Simulation summary

crystal & system & functional & remark & core-level C 1s binding energy (from the vacuum level of the adsorbate-free surface, calibrated to one measured line) [eV] \\
\hline
bare (001) surface of monoclinic HfO$_{2}$ & C atom (in C5HF6O2; bonded to 3 F and C; C-F 1.34 to 1.35 Å, C-C 1.51 Å) of reacted hexafluoroacetylacetone (enol) (split into C5HF6O2 (on Hf and O) and H (on O)), θ = 0.95 nm⁻² & PBEsol ΔSCF on r²SCAN+rVV10 geometries & its lab check passed, but had no case like this; the surface is metastable, as it has a lower form; other products may be lower & 296.86 \\